{"formula": "IrAl3", "sg": "R-3m", "case": "(11-20) surface, 8.6 Å film", "xc": "SevenNet-l3i5 (machine-learned potential)", "surface energy [J/m2]": 1.18}
{"formula": "BCT-zinc monoxide(100) surface", "case": "film thickness 5.6 Å", "xc": "LDA", "surface energy [J/m2]": 0.77}
{"formula": "bcc molybdenum(110) surface", "case": "film thickness 6.6 Å", "xc": "WC", "remark": "doubtful: it includes the strain energy of another functional's geometry", "surface energy [J/m2]": 3.27, "lab value": "Mo (bcc, Im-3m): mean surface energy 2.2 J/m²"}
{"formula": "lautite (CuAsS)", "sg": "Pnma", "case": "(010) facet, film thickness 7.5 Å", "xc": "PBE", "remark": "doubtful: it includes the strain energy of another functional's geometry", "surface energy [J/m2]": 0.41}
{"formula": "FeAlF5", "sg": "Immm", "case": "(100) surface, 9.0 Å film", "xc": "PET-OMat-S (machine-learned potential)", "surface energy [J/m2]": 0.68}
{"formula": "ordered Hf0.5Zr0.5N(11-20) surface", "sg": "P-6m2", "case": "film thickness 9.4 Å", "xc": "PET-OMAD-S (machine-learned potential)", "surface energy [J/m2]": 2.52}
{"formula": "AuCuCd2Pb2", "sg": "F222", "case": "(110) surface, 9.5 Å film", "xc": "PBE", "surface energy [J/m2]": 0.44}
{"formula": "CoFe(100) surface", "sg": "C2/m", "case": "film thickness 4.2 Å", "xc": "PBE", "surface energy [J/m2]": 2.63}
{"formula": "InGaN2", "sg": "P3m1", "case": "(11-20) surface, 10.1 Å film", "xc": "vdW-DF2", "remark": "doubtful: it includes the strain energy of another functional's geometry", "surface energy [J/m2]": 1.18}
{"formula": "InGaAsSb(11-20) surface", "sg": "R3m", "case": "film thickness 4.4 Å", "xc": "LDA", "remark": "doubtful: it includes the strain energy of another functional's geometry", "surface energy [J/m2]": 0.55}
{"formula": "AgAlSeTe(010) surface", "sg": "Cc", "case": "film thickness 8.8 Å", "xc": "PBE", "surface energy [J/m2]": 0.26}
{"formula": "SrCo2As2(101) surface", "sg": "I4/mmm", "case": "film thickness 11.1 Å", "xc": "PET-OMat-S (machine-learned potential)", "surface energy [J/m2]": 0.83}
{"formula": "CuAsN2", "sg": "I-42d", "case": "(110) surface, 6.4 Å film", "xc": "PBE", "remark": "doubtful: it includes the strain energy of another functional's geometry", "surface energy [J/m2]": 0.59}
{"formula": "InGa2SbAs2(11-20) surface", "sg": "P3m1", "case": "film thickness 6.4 Å", "xc": "LDA", "remark": "doubtful: it includes the strain energy of another functional's geometry", "surface energy [J/m2]": 0.69}
{"formula": "YScAlN3(11-20) surface", "sg": "P3m1", "case": "film thickness 8.0 Å", "xc": "PBE", "remark": "doubtful: it includes the strain energy of another functional's geometry", "surface energy [J/m2]": 2.18}
{"formula": "CsLuS2(11-20) surface", "sg": "P63/mmc", "case": "film thickness 7.9 Å", "xc": "PET-OMAD-S (machine-learned potential)", "surface energy [J/m2]": 0.41}
{"formula": "ordered Mg0.25Zn0.75O(010) surface", "sg": "Amm2", "case": "film thickness 4.0 Å", "xc": "PBE", "surface energy [J/m2]": 2.59}
{"formula": "low cristobalite (silicon(IV) oxide)", "case": "(001) facet, film thickness 8.9 Å", "xc": "PBE", "surface energy [J/m2]": 1.89, "lab value": "SiO2 (amorphous): mean surface energy 0.27 J/m² (surface enthalpy)"}
{"formula": "AgHf2N3(11-20) surface", "sg": "R-3m", "case": "film thickness 6.5 Å", "xc": "PET-OMAD-S (machine-learned potential)", "surface energy [J/m2]": 1.73}
{"formula": "Nb2CN(10-10) surface", "sg": "P-3m1", "case": "film thickness 10.4 Å", "xc": "PBEsol", "surface energy [J/m2]": 2.64}
{"formula": "ilmenite CdSnO3", "sg": "R-3", "case": "(0001) surface, 5.0 Å film", "xc": "PBEsol", "surface energy [J/m2]": 0.58}
{"formula": "rutile titanium(IV) oxide(110) surface", "case": "film thickness 13.0 Å", "xc": "LDA", "surface energy [J/m2]": 0.80, "lab value": "TiO2 (rutile, P42/mnm): mean surface energy 2.2 J/m² (surface enthalpy)"}
{"formula": "CoNiGeSi", "sg": "Pmm2", "case": "(110) surface, 4.4 Å film", "xc": "r²SCAN", "remark": "doubtful: the cells may differ in a second way, such as a distortion that only some of them made, so their differences needn't come from the stated change", "surface energy [J/m2]": 1.13}
{"formula": "FeNi(11-20) surface", "sg": "P-6m2", "case": "film thickness 7.6 Å", "xc": "PBE", "surface energy [J/m2]": 2.19}